Simulation summary

Crystal & Symmetry & Theory & Result \\
\hline
Ni2Fe3 & R-3m, No. 166 & DFT-r2SCAN & N(E_F) 1.00 per eV per atom \\
SnCrZnF6 & Cc, No. 9 & r2SCAN+U & number of 5p electrons per tin atom in filled states 0.8; Sn 5p-band center vs. VBM (occupied states) -5.17 eV; number of 2p electrons per fluorine atom in filled states 5.7; F 2p-band center vs. VBM (occupied states) -5.57 eV \\
Hf3Pd12Au & P4/mmm & DFT-r2SCAN & ⟨V_Bader⟩(Hf) 12.3 Å³; ⟨V_Bader⟩(Pd) 16.4 Å³; ⟨V_Bader⟩(Au) 18.1 Å³ \\
Pt4YSrSi4 & P4mm, No. 99 & DFT-r2SCAN & electric field gradient V_zz at Sr 2.15 ×10²¹ V/m²; EFG asymmetry parameter η at the Sr site 0.00; unsigned quadrupole coupling constant (QCC) of Sr 15.9 MHz; highest nuclear quadrupole resonance frequency of strontium 2.65 MHz; electric field gradient V_zz at Y 2.33 ×10²¹ V/m²; EFG asymmetry parameter η at the Y site 0.00 \\